Simulation summary

We ran r2SCAN on HSE06 geometries on a niobium-for-silicon substitution in quartz (silicon dioxide) in P3221, No. 154 (charge 0, spin 1/2, about C2 symmetry, nucleus: O with 2 Si at 1.61 to 1.62 Å, 3.55 Å from the atom with the most spin, mean of 2 alike) and found that its quadrupole coupling eQVzz/h of ¹⁷O is -5.13 MHz and its net spin on the atom (in its Voronoi cell) is 0.006 electrons.
We ran LAK on r2SCAN geometries on a Ga atom (neighbours O at 1.84, 1.85, 1.89 and 1.95 Å; nearest metal Zn at 3.09 Å; 2.03 Å from the defect) at an O vacancy (charge +1; the missing O was bonded to 3 Ga; nearest metals Ga at 1.8 Å, Ga at 2.0 Å, Ga at 2.2 Å, Ga at 3.1 Å and Zn at 3.1 Å) in amorphous InGaZnO_x (In/Ga/Zn molar ratio 1/4/1) (remark: a learned potential made the glass; it may ionize in a larger cell; this form is never the stable one in HSE06) and found that its net s spin on the atom (in its PAW sphere) is 0.006 electrons, its net p spin on the atom (in its PAW sphere) is 0.002 electrons and its net d spin on the atom (in its PAW sphere) is 0.002 electrons.
We ran RPBE//rev-vdW-DF2 on an adlayer of CoCp on Co/Si-terminated CoSi2(110) (supercell area of 1.21 nm²) (remark: not checked against measurements; lies above a mixture of thinner and denser layers in rev-vdW-DF2) and found that its mean formation energy per adsorbate (4.1 per nm², against Co(s), CH4(g) and H2(g)) is 7.00 eV.
When gaseous CBrI3 (name: bromotriiodomethane) is calculated with ωB97X-D3(BJ), the Hirshfeld charge on the C atom is -0.11 e, the Hirshfeld charge on the Br atom is 0.00 e and the Hirshfeld charge on each I atom is 0.04 e.
We ran HSE06 on r2SCAN geometries on an O atom (bonded to 1 Ga and 3 Zn; 2.91 Å from the defect) at an O vacancy holding one H (charge +1; as H on metal; the missing O was bonded to 1 In and 2 Zn; nearest metals Zn at 1.5 Å, Zn at 1.6 Å, In at 2.5 Å, Ga at 2.9 Å and Zn at 3.4 Å) in reduced-density amorphous InGaZnO4 (ρ = 5.53 g cm⁻³) (remark: such values missed their lab check; a learned potential made the glass) and found that its quadrupole coupling C_Q of ¹⁷O is 1.64 MHz.
When a 4-layer stack of MoSi2N4 in AbBcBbA BcCaCcB AbBcBbA BcCaCcB stacking (stacking notation starts at the bottom, capitals mark anions) is calculated with HSE06 on r2SCAN+rVV10 geometries (remark: not checked against measurements), the share of the conduction band minimum on layer 1 from the bottom is 0.00 %, the share of the conduction band minimum on layer 2 from the bottom is 100 %, the share of the conduction band minimum on layer 3 from the bottom is 0.00 % and the share of the conduction band minimum on layer 4 from the bottom is 0.00 %.
We ran RPBE on strontium titanium oxide (SrTiO3) in Pm-3m, No. 221 (cubic perovskite structure, in tension along [100], other stresses relaxed) (remark: not checked against measurements; in r2SCAN the structure is unstable, or nearly so, even before it's strained; earlier instabilities weren't tested) and found that its engineering tensile strain at the peak stress is 22.5 %.
When gaseous GeH2(NCMe) (name: (acetonitrile)dihydridogermanium) is calculated with ωB97M-V//ωB97X-D3(BJ), the Ge 4p share of the orbital emptied by vertical ionization is 58 %, the Ge 4s share of the orbital emptied by vertical ionization is 20 %, the H 1s share of the orbital emptied by vertical ionization is 16 % and the root-mean-square radius of the orbital emptied by vertical ionization is 1.7 Å.
When a freestanding (001)-oriented film of θ-phase Al2O3 (C2/m, 6 cation layers thick) (indexed on a 11.8 × 2.9 × 5.6 Å cell, 2×1 cell, with 1 × (3 O replaced by 2 N) on each face per 34 Å² cell) is calculated with one-shot HSE06 on r2SCAN+rVV10 orbitals and geometries (remark: not checked against measurements; the k-mesh can miss a band edge), the electron affinity (from the bulk band edge, mean of both faces) is 2.06 eV.
When an In atom (bonded to 5 O; 2.85 Å from the defect) at interstitial H (charge +1; as a hydroxyl; nearest metals Zn at 2.4 Å, Zn at 2.4 Å, In at 2.7 Å, In at 2.8 Å and In at 2.8 Å) in amorphous InGaZnO_x (In/Ga/Zn molar ratio 2/1/3) is calculated with LAK on r2SCAN geometries (remark: such values missed their lab check, which had only other elements; a learned potential made the glass), the quadrupole coupling C_Q of ¹¹⁵In is -237 MHz.
When the surface reaction SiH3N(C(CH3)(NCH(CH3)2))(CH(CH3)2)(ads) → SiH2N(C(CH3)(NCH(CH3)2))(CH(CH3)2)(ads) + H(ads) on δ-Ni2Si(100) with Ni termination (lattice parameters b < a < c) is calculated with harmonic transition-state theory on RPBE//rev-vdW-DF2 (remark: it probably has a faster way to split), the log10 of the backward rate constant in s⁻¹ (300 °C, per site at unit coverages) is 9.4 and the log10 of the reaction probability per collision from the gas (300 °C) is -1.0.
When one impact of a neutral 25 eV Ar atom on Si(100)-2×1 fully covered by H-Si-Si-H dimers (incident along the normal, on a line that passes 1.92 Å from Si 1.2 Å below the top and 0.14 Å from Si 2.5 Å below the top, slab at 0 K, depths below the host's highest atom, negative above it) is calculated with r2SCAN molecular dynamics (remark: one trajectory, not a mean), the gain in potential energy (at 1.2 fs) is -0.01 eV, the gain in potential energy (at 7.1 fs) is 0.03 eV, the gain in potential energy (at 13 fs) is 0.20 eV, the gain in potential energy (at 19 fs) is 0.85 eV, the gain in potential energy (at 25.1 fs) is 3.06 eV and the gain in potential energy (at 31.7 fs) is 8.21 eV.
When a surface N atom (bonded to 2 H, and to Mo of the adsorbate; donating 2 H bonds to N; 1.0 Å above the adsorbate-free surface's top heavy atom) beside reacted MoF6 (split into F5H2MoN (with NH2 from the slab, with no bond to the surface) and F (on Si)) on β-Si3N4(0001) with 6.0 NH2 and 6.0 NH per nm² (coverage 0.67 per nm²) is calculated with r2SCAN ΔSCF on r2SCAN+rVV10 geometries (remark: its lab check passed, but had no case like this; other products may be lower), the initial-state part of the N 1s shift (relative to the substrate's own line) is 1.83 eV.
When the reaction Si-C + H2 → Si-H + H-C of one molecule with one Si-C bond in amorphous silicon oxycarbide with 9% C and no H (modelled as Si42C10O64) (at one 1.89 Å bond picked as typical, with the attacked Si bonded to 3 O and 1 C, and the leaving C to 4 Si at angles of 107°, 114° and 117° to the bond) is calculated with r2SCAN on r2SCAN+rVV10 geometries (remark: not checked against measurements; the glass is a bond-switching model), the energy of the molecule beside the bond before it reacts (relative to the free gas and the empty glass) is -0.04 eV.
When an O atom (bonded to 2 In and 1 Ga; to 2 In and 2 Ga without the defect; 3.34 Å from the defect) at an O vacancy (charge +2; the missing O was bonded to 1 In, 2 Ga and 1 Zn; nearest metals Ga at 2.4 Å, Zn at 2.5 Å, In at 2.5 Å, Ga at 2.8 Å and Ga at 3.6 Å) in amorphous InGaZnO_x (In/Ga/Zn molar ratio 1/2/1) is calculated with LAK on r2SCAN geometries (remark: such values missed their lab check; a learned potential made the glass), the quadrupole coupling C_Q of ¹⁷O is -1.71 MHz.
When a Zn atom (neighbours O at 1.87, 1.93, 1.96 and 1.99 Å; nearest metal In at 3.05 Å; 3.72 Å from the defect) at interstitial H (charge 0; as H on metal; nearest metals Zn at 1.7 Å, In at 2.1 Å, Zn at 2.6 Å, In at 2.8 Å and In at 3.0 Å) in amorphous In-Ga-Zn oxide (In:Ga:Zn = 2:1:1) is calculated with HSE06 on r2SCAN geometries (remark: a learned potential made the glass; the structure isn't a minimum in HSE06; the isotropic part lacks core polarization; this form is never the stable one in HSE06), the isotropic ⁶⁷Zn hyperfine coupling is -6.6 MHz, the principal ⁶⁷Zn hyperfine value (smallest in size) is -5.1 MHz, the principal ⁶⁷Zn hyperfine value (middle in size) is -6.8 MHz and the principal ⁶⁷Zn hyperfine value (largest in size) is -7.8 MHz.
We ran RPBE//rev-vdW-DF2 on NH2 overlayer on Al3Sc(111) with both Al and Sc exposed (supercell area of 1.16 nm²) (remark: not checked against measurements) and found that its mean formation energy per adsorbate (0.9 per nm², against NH3(g) and H2(g)) is -0.57 eV, its mean formation energy per adsorbate (3.4 per nm², against NH3(g) and H2(g)) is -0.57 eV, its mean formation energy per adsorbate (5.2 per nm², against NH3(g) and H2(g)) is -0.46 eV, its mean formation energy per adsorbate (6.9 per nm², against NH3(g) and H2(g)) is -0.40 eV, its mean formation energy per adsorbate (8.6 per nm², against NH3(g) and H2(g)) is -0.35 eV and its mean formation energy per adsorbate (10.3 per nm², against NH3(g) and H2(g)) is -0.32 eV.
We ran CCSD(T)//ωB97X-D3(BJ) on the gas-phase dissociative electron attachment e⁻ + GeMe3(NH2) → GeMe3⁻ + NH2 (remark: not checked against measurements) and found that its thermochemical threshold energy at 0 K is 2.59 eV.
We ran LDA on polar Pca2₁ HfO2 containing La on 6.25% of cation sites together with compensating O-site vacancies on 1.56% of O sites ((001) film with ε_xx = ε_yy = +1% in the film plane, one quasirandom Hf30La2O63 supercell, monodomain, index 1 for the long axis, index 3 for the polarization direction relative to fluorite) (remark: not checked against measurements) and found that its piezoelectric constant d33,f of a clamped film (along its normal) is -5.01 pm/V.
We ran harmonic transition-state theory on optB88-vdW//rev-vdW-DF2 on the F-transfer step from adsorbed SiHF2 to the Mo(110) surface, SiHF2* → SiHF* + F* (remark: the same calculation in rev-vdW-DF2 missed its lab check on barriers) and found that its log10 of the forward rate constant in s⁻¹ (200 °C) is 7.7, its log10 of the forward rate constant in s⁻¹ (300 °C) is 8.6, its log10 of the forward rate constant in s⁻¹ (400 °C) is 9.2 and its log10 of the backward rate constant in s⁻¹ (300 °C, per site at unit coverages) is 7.0.
When gaseous Sb(NH2) (name: amidoantimony) is calculated with ωB97X-D3(BJ) (remark: a ground state's spin is unsure), the Hirshfeld charge on the Sb atom is 0.12 e, the Hirshfeld charge on the amido ligand is -0.12 e, the Hirshfeld spin population on the Sb atom is 1.81 and the Hirshfeld spin population on the amido ligand is 0.19.
We ran r2SCAN on HSE06 geometries on Cl on C's site in C in Fd-3m (charge +1, spin 1, about C2v symmetry, nucleus: C with 4 C at 1.52 to 1.54 Å, 3.65 Å from the atom with the most spin, mean of 4 alike) (remark: in a test radical the isotropic part was over 25% off the all-electron value) and found that its isotropic ¹³C hyperfine coupling a is 8.21 MHz and its axial ¹³C hyperfine coupling b (A∥ = a + 2b) is 0.80 MHz.
When a carbon-for-oxygen substitution in rock-salt magnesia (charge +3, spin 1/2, about Cs symmetry, nucleus: Mg with 5 O at 1.96 to 2.15 Å and 1 C at 2.19 Å, 2.19 Å from the atom with the most spin, mean of 2 alike) is calculated with r2SCAN on HSE06 geometries (remark: this charge is never the stable one; the isotropic part lacks core polarization), the isotropic ²⁵Mg hyperfine coupling a is 0.19 MHz and the axial ²⁵Mg hyperfine coupling b (A∥ = a + 2b) is -0.60 MHz.
When dissociative electron attachment to gas-phase MoCl2(OH) yielding Cl⁻ and MoCl(OH) is calculated with CCSD(T)//ωB97X-D3(BJ) (remark: not checked against measurements), the thermochemical threshold energy at 0 K is 0.60 eV.
We ran harmonic transition-state theory on optB88-vdW//rev-vdW-DF2 on the reaction Si2H6* → 2 SiH3* on Si-terminated C54-TiSi2(111) precovered with 4.4 CH3CH(CH3)O per nm² (supercell area of 1.36 nm²) (remark: the same calculation in rev-vdW-DF2 missed its lab check on clean surfaces' barriers; the layer has a lower arrangement that the search missed; the surface itself rearranges; counts from the reactant's rearranged layer; the top may be too high, as its layer is in a higher form than the reactant's; the search may have missed a lower arrangement of the layer; only an estimate, as no saddle converged) and found that its log10 of the reaction probability per collision from the gas (300 °C, if the layer doesn't block it) is -16.9.
When the band of the In-O stretch of OH bonded to Hf and In (mixed with the skeletal bend at Hf bonded to three Cl and two O; skeletal bend at OH bonded to three In; one mode per cell) at the reacting site after the step O-H* + HfCl4 → O-HfCl3* + HCl on hydroxyl-bearing (111) face of In2O3 (bixbyite structure) with 3.4 OH per nm² in bridging sites (1.8 nm² surface cell) is calculated with PBEsol (remark: not checked against measurements; the product may have lower forms; less sure, as it couples to atoms that were held), the infrared intensity (per cell, field normal to the surface) is 17 km/mol.
We ran r²SCAN on a chlorine interstitial in copper (Cu) in Fm-3m, No. 225 (ground-state configuration, Cl adjacent to 6 Cu, Cl2 gas as the Cl reservoir) (remark: not checked against measurements; the small cell strains the interstitial, raising its energy) and found that its solution energy (without zero-point energy) is 4.06 eV and its solution energy (with zero-point energy) is 4.09 eV.
When polar orthorhombic (Pca21) Hf0.5Zr0.5O2 ((111) film, -1% biaxial strain, Hf16Zr16O64 SQS cell, homogeneous polarization switching with polar and spacer layers interchanged) is calculated with r²SCAN (remark: the same calculation in r2SCAN+rVV10 missed its lab check; real films switch at far lower fields), the intrinsic coercive field from the path's steepest slope (forward) is 13.0 MV/cm and the intrinsic coercive field from the path's steepest slope (backward) is 12.9 MV/cm.
We ran RPBE on r2SCAN geometries on interstitial carbon at an intrinsic stacking fault on the (111) plane of metallic rhodium (Rh) in Fm-3m, No. 225 (remark: not checked against measurements) and found that its segregation energy (on the lowest site in the fault, negative if bound) is 0.179 eV and its segregation energy (on the lowest site near the fault, negative if bound) is 0.011 eV.
We ran LAK on r2SCAN geometries on a Zn atom (bonded to 4 O at 1.94 to 2.00 Å) (the higher in coupling of 2 such) in amorphous In-Ga-Zn oxide (In:Ga:Zn = 3:1:2) (defect-free, quenched sample 2) (remark: such values missed their lab check; a learned potential made the glass) and found that its quadrupole coupling C_Q of ⁶⁷Zn is 30.8 MHz.
When an O atom (bonded to 3 Ga; 3.72 Å from the defect) at an O vacancy holding two H (charge +2; as one H on metal and a hydroxyl; the missing O was bonded to 2 Ga and 1 Zn; nearest metals Ga at 1.7 Å, Zn at 1.9 Å, Ga at 2.5 Å, Ga at 3.1 Å and In at 3.5 Å) in amorphous InGaZnO_x (In/Ga/Zn molar ratio 1/3/2) is calculated with HSE06 on r2SCAN geometries (remark: such values missed their lab check; a learned potential made the glass), the quadrupole coupling C_Q of ¹⁷O is 6.70 MHz.
When wurtzite AlN doped with 4.17% B on the cation sites (+3% biaxially strained (0001) film, disorder represented by a single Al46B2N48 SQS, concerted polarization flip through the flat-layered hexagonal structure) is calculated with r2SCAN+rVV10, the spontaneous polarization (half the charge switched along c) is 123.2 μC/cm², the mean travel of the anions relative to the cations is 1.070 Å and the effective charge of an anion over its travel is -3.04 e.